DFT results

Within GGA-PBEsol, a (010)-oriented surface of Mg3Se2S (Cmc21) (3.6 Å film) is found to have a mean distance to the nearest neighbour of 2.408 Å, a distance between the film's outermost nuclei of 1.983 Å and a shortest distance between two atoms of 2.361 Å.

Within GGA-PBEsol, a (100)-oriented surface of Si2CGe (Pmn21) (10.1 Å film) is found to have a mean distance to the nearest neighbour of 1.996 Å, a distance between the film's outermost nuclei of 9.678 Å and a shortest distance between two atoms of 1.804 Å.

A (010)-oriented surface of AuCdSn8 (C222) (5.9 Å film) was studied in GGA-PBEsol, where its mean distance to the nearest neighbour equals 2.823 Å, its distance between the film's outermost nuclei equals 2.902 Å and its shortest distance between two atoms equals 2.811 Å.

A (110)-oriented surface of Mo3MnAl2 (P4mm) (6.6 Å film) was studied in GGA-PBEsol (remark: doubtful), where its mean distance to the nearest neighbour equals 2.525 Å, its distance between the film's outermost nuclei equals 4.769 Å and its shortest distance between two atoms equals 2.335 Å.

Within GGA-PBE, a (001) film of AuCu5 (about 13 Å thick ({111} on the underlying cubic axes), with Ni for the outermost Cu) is found to have a mean distance to the nearest neighbour of 2.555 Å, a height between the outermost atoms of 10.65 Å and a distance from a replaced site to the nearest atom of the rest of the film of 2.564 Å.

A (001)-oriented surface of rock salt zirconium carbide (7.1 Å film) was studied in GGA-PBE, where its mean distance to the nearest neighbour equals 2.293 Å, its distance between the film's outermost nuclei equals 4.645 Å and its shortest distance between two atoms equals 2.263 Å.

Within GGA-PBEsol, a (001)-oriented surface of BaSiN2 (Cmce) (11.3 Å film) is found to have a mean distance to the nearest neighbour of 1.960 Å, a distance between the film's outermost nuclei of 10.02 Å and a shortest distance between two atoms of 1.646 Å.

A (10-10)-oriented surface of Na2ThF6 (P-62m) (10.4 Å film) was studied in r²SCAN, where its mean distance to the nearest neighbour equals 2.257 Å, its distance between the film's outermost nuclei equals 8.761 Å and its shortest distance between two atoms equals 2.206 Å.

Within GGA-PBE, a (11-20)-oriented surface of LuYO3 (P3m1) (7.2 Å film) is found to have a mean distance to the nearest neighbour of 2.139 Å, a distance between the film's outermost nuclei of 5.758 Å and a shortest distance between two atoms of 2.067 Å.

A (001)-oriented slab of Pt (platinum) (about 10 Å thick, with Cu for the outermost Pt) was studied in GGA-PBE, where its mean distance to the nearest neighbour equals 2.642 Å, its height between the outermost atoms equals 7.383 Å and its distance from a replaced site to the nearest atom of the rest of the film equals 2.601 Å.

The (101) surface of θ-Al2Cu (I4/mcm) (3.7 Å film) was studied in GGA-PBEsol, where its mean distance to the nearest neighbour equals 2.469 Å, its distance between the film's outermost nuclei equals 2.313 Å and its shortest distance between two atoms equals 2.450 Å.

The (110) surface of LiAg2Ga (Fm-3m) (4.4 Å film) was studied in GGA-PBEsol, where its mean distance to the nearest neighbour equals 2.695 Å, its distance between the film's outermost nuclei equals 3.119 Å and its shortest distance between two atoms equals 2.641 Å.